Calculated properties

At the r²SCAN+rVV10 level, the reaction [C6H6N]* + SiH3(NSi2H6) → NSi2H6* + [C6H6N]SiH3 at a full inhibitor layer of aniline (bound by aniline → C6H6N* + ½ H2; 4.5 per nm²) on bare TiN(100) slab (A = 1.78 nm² per cell) (remark: not checked against measurements; a higher saddle may lie on the way; other bonds change too; the top may be a constrained point on the way into the layer) shows an apparent barrier (transition state vs. separated reactants) of 2.48 eV.

At the optB88-vdW//r²SCAN+rVV10 level, the reaction O-[C4H12NSi]* + Hf(NO3)4 → O-Hf(NO3)3* + [C4H12NSi]NO3 at a full inhibitor layer of bis(dimethylamino)dimethylsilane (bound by SiMe2(NMe2)2 + H* → SiC4H12N* + C2H7N; 1.7 per nm²) on amorphous HfO2 surface with an OH density of 6.7 nm⁻² (A = 1.19 nm² per cell) (remark: not checked against measurements; an unconfirmed saddle; one patch of a glass that a learned potential made) shows an apparent barrier (transition state vs. separated reactants) of 1.06 eV and a reaction barrier from the adsorbed state of 1.86 eV.

At the r²SCAN+rVV10 level, the reaction [C4H9S]* + Ru(tmm)(CO)3 → [C4H9S]Ru(tmm)(CO)2* + CO (Ru(tmm)(CO)3 = tricarbonyl(trimethylenemethane)ruthenium) at a full inhibitor layer of butanethiol (bound by BuSH → C4H9S* + ½ H2; 6.1 per nm²) on clean W(110) (A = 1.48 nm² per cell) (remark: not checked against measurements; from a constrained structure, not a true saddle) shows an apparent barrier (transition state vs. separated reactants) of 8.12 eV and a reaction barrier from the adsorbed state of 8.45 eV.

According to rev-vdW-DF2//r²SCAN+rVV10, the reaction Si(OH)(OtBu)3 → C12H27O4Si* + H* (by O-H scission; Si(OH)(OtBu)3 = tris(tert-butoxy)(hydroxy)silane) at a full inhibitor layer of butanethiol (bound by BuSH → C4H9S* + ½ H2; 5.7 per nm²) on bare Ru(0001) (1.57 nm² cell) (remark: not checked against measurements; a surface atom is drawn up, over an unknown barrier; from a constrained structure, not a true saddle) has an apparent barrier (transition state vs. separated reactants) of 7.07 eV, a reaction barrier from the adsorbed state of 7.70 eV and a TS energy on the inhibited surface relative to that on the uninhibited surface, each at its best site of 7.93 eV.